Q: What does MPB, on r²SCAN with the gap of HSE06 give for GeMgSe2 [R-3m]?
A: The min. pitch of two adjacent waveguides operating at 1310 nm is 842 nm.

Q: What does MPB, on r²SCAN+rVV10 with the gap of HSE06 give for Pt5Hf4SnS20 [C2/m]?
A: The min. pitch of two adjacent waveguides operating at 1310 nm is 903 nm.

Q: What does MPB, on r²SCAN with the gap of HSE06 give for Al5AsGaInSb6 [P1]?
A: The min. pitch of two adjacent waveguides operating at 1310 nm is 888 nm.